Computed values

According to DFT (PBEsol), In2GaPAs2 [No. 6] has a formation energy of -0.2 eV/atom.